First-principles data

We ran finite-field PBEsol on those unreacted O-H bonds that were held in place (3 per cell) around the step O-H* + O-Hf(NEtMe)3* → (O)2Hf(NEtMe)2* + HNEtMe (earlier: Hf(NEtMe)4 binds at O-H and loses NEtMe as HNEtMe) on amorphous SiO2 with 4.1 OH per nm² (1.5 nm² cell) (remark: not checked against measurements; one small patch, and a learned potential made the glass; the product may have lower forms; each bond is taken as a local mode) and found that its summed IR stretch intensity (after the step, E ⊥ surface) is 28 km/mol.

When those unreacted O-H bonds that were held in place (16 per cell) around the step O-H* + SiMe3Cl → O-SiMe3* + HCl on hydroxylated α-Al₂O₃(0001) (15.3 bridging OH/nm²) (1.4 nm² surface cell) is calculated with finite-field PBEsol (remark: not checked against measurements; the product may have lower forms; each bond is taken as a local mode), the summed IR stretch intensity (after the step, E ⊥ surface) is 81 km/mol.

When those unreacted Si-H bonds that were held in place (3 per cell) around the step Si-H* + Ir(acac)3 → Si-Ir(acac)2* + Hacac on hydrogen-terminated silicon (100)-(2×1) with one hydrogen atom at each end of every dimer (1.2 nm² surface cell) is calculated with finite-field PBEsol (remark: not checked against measurements; each bond is taken as a local mode), the total infrared stretching intensity before the reaction step, polarised perpendicular to the surface is 41 km/mol.